Calculated properties

YMg6Zr (P-6m2)
functional: r2SCAN meta-GGA
interband imaginary permittivity ε″ at 0.5 eV: 57
interband imaginary permittivity ε″ at 0.75 eV: 46
interband imaginary permittivity ε″ at 1 eV: 40
interband imaginary permittivity ε″ at 1.25 eV: 23
interband imaginary permittivity ε″ at 1.5 eV: 21
interband imaginary permittivity ε″ at 2 eV: 19

Zr4CoCu (P4/mcc)
functional: r2SCAN meta-GGA
bulk modulus K: 113 GPa

Ba2ZnGa3Sn4 (P-4m2)
functional: r2SCAN meta-GGA
Re εr at 633 nm wavelength: 5.2
imaginary relative permittivity (2nk) at 633 nm: 28

CaAcAsH2 (Cmcm)
functional: r2SCAN meta-GGA
energy separation ΔE to the next valence band: 0.60 eV

Sr4Si23 (Pm-3n)
functional: r2SCAN meta-GGA
number of 3p electrons per silicon atom in filled states: 3.0
Si 3p-band center vs. EF (occupied states): -4.62 eV

Ge5Te6 (C2/m)
functional: r2SCAN+rVV10
average net Bader charge per Ge atom: 0.40 e
average net Bader charge per Te atom: -0.33 e

La2MgCu3 (P-3m1)
functional: r2SCAN meta-GGA
number of 5d electrons per lanthanum atom in filled states: 2.7
La 5d-band center vs. EF (occupied states): -1.94 eV
number of 4f electrons per lanthanum atom in filled states: 0.2
La 4f-band center vs. EF (occupied states): -1.70 eV
number of 3d electrons per copper atom in filled states: 9.7
Cu 3d-band center vs. EF (occupied states): -3.02 eV

K3Na2AgF9 (C2/m)
functional: r2SCAN meta-GGA
heat of formation: -2.3 eV/atom

La3MgO (Pm-3m)
functional: r2SCAN+rVV10
EFG Vzz (La): -13.3 ×10²¹ V/m²
asymmetry parameter η of the La EFG tensor: 0.00
La quadrupolar coupling magnitude: 66.1 MHz
highest La NQR frequency: 14.2 MHz
EFG Vzz (Mg): 0.00 ×10²¹ V/m²
EFG Vzz (O): 0.00 ×10²¹ V/m²

Y2FeZnC (P4/mmm)
functional: r2SCAN meta-GGA
bulk modulus K: 95 GPa

Mg3HgO4 (Pmn2_1)
functional: r2SCAN shifted to the HSE06 gap
refractive index in the long-wavelength limit: 1.90
high-frequency relative permittivity: 3.62
n at 589 nm: 1.99
birefringence Δn at long wavelengths: 0.041
birefringence (λ = 589 nm): 0.055
direct absorption onset at α = 1 μm⁻¹: 2.82 eV

RbZnCrCl6 (P312)
functional: r2SCAN+U+rVV10
paramagnetic Curie temperature θp: -1.6 K